{"formula": "hafnium diarsenide", "sg": "Pnma", "xc": "r²SCAN with spin–orbit coupling", "remark": "The undoped crystal's own electrons and holes change the coefficient by 10 μV/K or more up to 10²⁰ per cm³ at 300 K, up to 10²⁰ at 600 K and up to 10²¹ at 900 K, and the second set's often at heavier doping and lower temperature too. Those values, of which some even have their sign reversed, hang on the overlap, and on giving electrons and holes the same relaxation time. r2SCAN can close a real gap", "undoped conductivity over relaxation time (a, 300 K) [×10¹⁸ per Ω m s]": 60, "undoped conductivity over relaxation time (a, 600 K) [×10¹⁸ per Ω m s]": 63, "undoped conductivity over relaxation time (a, 900 K) [×10¹⁸ per Ω m s]": 68, "undoped conductivity over relaxation time (b, 300 K) [×10¹⁸ per Ω m s]": 54, "undoped conductivity over relaxation time (b, 600 K) [×10¹⁸ per Ω m s]": 60, "undoped conductivity over relaxation time (b, 900 K) [×10¹⁸ per Ω m s]": 70}
{"formula": "SrYCuSe2S", "sg": "Cmcm", "xc": "HSE06 with spin–orbit coupling", "undoped conductivity over relaxation time (a, 900 K) [×10¹⁸ per Ω m s]": 5.2e-05, "undoped conductivity over relaxation time (b, 900 K) [×10¹⁸ per Ω m s]": 3e-05, "undoped conductivity over relaxation time (c, 900 K) [×10¹⁸ per Ω m s]": 2.1e-05}